Simulation summary

LiGeTaO$_{5}$ in P2$_{1}$/c
functional: r2SCAN
average phonon frequency of the Li atoms: 354 cm⁻¹
average phonon frequency of the Ge atoms: 305 cm⁻¹
average phonon frequency of the Ta atoms: 180 cm⁻¹
average phonon frequency of the O atoms: 466 cm⁻¹

InSbS in Cm
functional: r2SCAN+rVV10
average phonon frequency of the In atoms: 114 cm⁻¹
average phonon frequency of the Sb atoms: 122 cm⁻¹
average phonon frequency of the S atoms: 214 cm⁻¹